When an In atom (bonded to 5 O; to 6 O without the defect; 2.23 Å from the defect) at an O vacancy (charge +2; the missing O was bonded to 3 In; nearest metals In at 1.9 Å, In at 2.2 Å, In at 2.5 Å, In at 3.0 Å and In at 3.2 Å) in a-In-Zn-O (cation ratio In:Zn = 2:1) is calculated with r2SCAN (remark: such values missed their lab check, which had only other elements; a learned potential made the glass), the quadrupole coupling C_Q of ¹¹⁵In is 273 MHz and the field-gradient asymmetry η is 0.78. We ran LAK with a full core hole on r2SCAN geometries on an O atom (neighbours In at 2.06 Å (which has 5 O), In at 2.11 Å (5 O), In at 2.14 Å (6 O)) in amorphous In-Ga oxide (In:Ga = 1:1) (defect-free, quenched sample 8, 1 eV broadening, energy scale calibrated to ZnO's measured peak) (remark: not checked against measurements; a learned potential made the glass) and found that its peak cross-section of the O K-edge absorption (1st of 3 peaks) is 1.05 Mb, its peak cross-section of the O K-edge absorption (2nd of 3 peaks) is 0.60 Mb and its peak cross-section of the O K-edge absorption (3rd of 3 peaks) is 0.74 Mb. We ran LAK on r2SCAN geometries on a Zn atom (bonded to 4 O; 3.88 Å from the defect) at interstitial H (charge -1; as H on metal; nearest metals Zn at 1.7 Å, Zn at 1.7 Å, Zn at 2.8 Å, Zn at 3.1 Å and Ga at 3.2 Å) in amorphous Ga-Zn oxide (Ga:Zn = 1:1) (remark: such values missed their lab check; a learned potential made the glass; usually not the lowest form at this charge) and found that its quadrupole coupling C_Q of ⁶⁷Zn is 21.2 MHz. When the reaction Ni(Me-amd)2* → Ni(CH3NC(CH3)NCH2)(Me-amd)* + H* on Ni/Si-terminated NiSi(010) (axes b < a < c) (Me-amd: N,N'-dimethylacetamidinate) is calculated with RPBE//rev-vdW-DF2 (remark: this method puts whole depositions too far uphill; the surface itself rearranges; may include a sideways shift of the top layer, which this method favours), the reaction energy (each species adsorbed separately) is -0.15 eV. We ran rev-vdW-DF2 on cyclo[CH2CH2CHCHCH] adsorbed on Si-terminated ZrSi2(021) (axes c < a < b) (remark: this method missed its lab check) and found that its formation energy (against CH4(g) and H2(g)) is 4.09 eV. When Na_1 on clean MgO(100) is calculated with r2SCAN+rVV10 (remark: this method missed its lab check on barriers), the hopping diffusion barrier in the easiest direction is 0.151 eV. When a Rh<sub>C</sub> center in carbon (C) (space group Fd-3m, no. 227) (charge 0, spin 1/2, about C3v symmetry, nucleus: C with 4 C at 1.52 to 1.55 Å, 5.44 Å from the atom with the most spin, mean of 3 alike) is calculated with r2SCAN on HSE06 geometries, the net spin on the atom (in its Voronoi cell) is 0.009 electrons. When a rearranged configuration of a-Si<sub>3</sub>N<sub>4</sub> with surface NH<sub>2</sub> and NH after HCl adsorption at 3.4 molecules/nm² (1.16 nm² supercell) is calculated with HSE06//r2SCAN+rVV10 (remark: a rebuilt layer, which a real surface needn't reach; one patch of a glass that a learned potential made; the starting surface has a lower form), the shift of the vacuum level from the unmodified surface (against the potential deep in the slab) is 1.40 eV.